Simulation summary

| compound | symmetry | system | method | remark | result |
|---|---|---|---|---|---|
| Pd7InBi2Te2 (palladium indium bismuth telluride) | I4/mmm | - | r2SCAN | - | density of states within about 0.4 eV of the Fermi energy 0.393 states/eV per atom |
| LaNiCuSi2 (lanthanum nickel copper silicide) | I-4m2 | (100) surface plane, film 4.1 angstroms in thickness | r2SCAN | - | surface energy 1.49 J m-2 |
| Ca2SnTe3 (calcium tin telluride) | C2/m | lead at the tin position, substitution level 1/5 | HISS | - | calculated widest band gap in the vicinity of the Fermi level 1.789 eV; calculated electronic gap between occupied and empty levels 1.789 eV |
| Sc6Sn2Si (scandium tin silicide) | P31m | titanium at the scandium position (12-fold site), substitution level 1/18 | r2SCAN | doubtful | substitution energy -0.68 eV |